Within HSE06, the rubidium lithium scandium fluoride Rb2LiScF6 (P4/mmm) is found to have a computed minimum direct energy gap of 7.20 eV.
the sodium barium manganese hydride NaBa2MnH6 (Fm-3m) was studied in r2SCAN, where its E_f equals -0.41 eV per atom.
PtSbAs (P2_13) was studied in r2SCAN, where its E_f equals -0.54 eV per atom.
GaSeI (R3m) was studied in HSE06+D3, where its volume equals 28.8 A^3/atom.
Within HSE06, Cs3OBr (P6_3/mmc) is found to have a computed E_gap of 3.01 eV.
the thallium bismuth selenide TlBiSe2 (R-3m) (gap: HSE06, wavelength: 589, thickness: 500) was studied in r2SCAN, where its computed Kane energy parameter of the lowest vertical band-to-band transition equals 0.87 eV.
PbFCl-type ZrOS was studied in r2SCAN with independent particles and r2SCAN's gap, at long wavelengths, where its long-wavelength birefringence in the independent-particle approximation equals 0.054 and its n(0) (IPA) equals 3.05.
Within r2SCAN, the hafnium zirconium hydride HfZrH6 (Pm-3) is found to have a computed E_gap of 0.00 eV.
NaTaO3 (R-3) (gap: HSE06, wavelength: 589, thickness: 500) was studied in an independent-particle absorption spectrum (r2SCAN, shifted to HSE06's gap), where its computed absorption onset relative to the band gap equals 0.05 eV, its index of refraction n for 589 nm light equals 1.92 and its refractive-index anisotropy at 589 nm equals 0.147.
Within r2SCAN, the bismuth zinc zirconium oxide Bi2ZnZrO6 (R3) is found to have a volumetric mass density of 8.06 g/cm^3, an energy above the lowest-energy combination of other phases of 74 meV/atom and a cohesive energy Ec of 4.89 eV per atom.
Zn2SeS (P-4m2) was studied in r2SCAN (remark: without LO-TO splitting), where its top zone-centre optical mode equals 286 cm⁻¹.
intermetallic MgIrSn (F-43m) was studied in r2SCAN, where its volumetric mass density equals 9.18 g/cm^3, its energy above the lowest-energy combination of other phases equals 11 meV/atom, its cohesive energy Ec equals 4.43 eV per atom and its density of states at the Fermi level equals 0.49 per eV per atom.
Within r2SCANh, the lanthanum indium hydride LaInH6 (R-3) is found to have a volume of 10.6 A^3/atom.
intermetallic Mg2Pd (Pnma) (wavelength: 633, thickness: 10) was studied in r2SCAN, where its chroma C* equals 12, its solar absorptance αs (flat surface) equals 22 %, its visible light transmittance of a film 10 nm thick equals 37 %, its width of the energy window where the principal components of Re ε differ in sign equals 0.00 eV and its reflectance contrast between polarisations at 633 nm equals 4 points.
Within r2SCAN, intermetallic SrMg4Sn3 (P4/mmm) is found to have a net magnetic moment μ of 0.00 Bohr magnetons per atom.
Within r2SCAN+rVV10, TiNF (P4/nmm) is found to have a volume of 11.2 A^3/atom.
Ba2ZnO2I2 (C2/m) (gap: HSE06, wavelength: 589, thickness: 500) was studied in r2SCAN+rVV10 with independent particles and HSE06's gap, where absorption reaches 1 per μm (remark: by direct transitions alone, 0.08 eV above the indirect gap), where its absorption onset (α = 1 μm⁻¹) equals 4.92 eV.
Within r2SCAN, ScLaSiH (I4/mmm) is found to have an E_f of -0.74 eV per atom.
Within r2SCAN with independent particles and HSE06's gap, K34Cd5SiO24 (P31m) is found to have a high-frequency dielectric constant ε∞ in the independent-particle approximation of 2.99, an Abbe number of 11.2, a difference in optical absorption threshold between polarizations of 0.00 eV, a theoretical maximum solar cell efficiency for a film 500 nm thick of 4.4 % and an absorption coefficient at 589 nm of 0.00 per μm.
Within r2SCAN, MgLa2Si2Te2 (R3m) is found to have a net magnetic moment μ of 0.00 Bohr magnetons per atom.
the scandium aluminum bromide ScAlBr6 (P312) was studied in HSE06, where its computed minimum direct energy gap equals 4.11 eV.
Within r2SCAN, from the Fermi surface, the barium nickel phosphide BaNi2P2 (I4/mmm) is found to have a ⟨ωp⟩ of 4.96 eV.
Within r2SCAN, intermetallic Ta3ReTc2 (P-3m1) is found to have a r2SCAN resistivity of a square wire of width 8 nm at 300 K of 22.7 μΩ-cm.
the rubidium platinum fluoride Rb2PtF6 (P-3m1) was studied in r2SCAN, where its optical dielectric constant equals 2.37, its wavenumber of the lowest optical phonon at the Γ point equals 76 cm⁻¹ and its maximum zone-center phonon frequency with LO-TO splitting equals 604 cm⁻¹.